DFT results

Bi2SbGaS6 in R3m (at 6 GPa) was studied in r²SCAN+D4 (remark: doubtful: the gap is so narrow that the bands may be inverted), where its direction-averaged hole mass mh (harmonic mean) equals 0.272 m₀.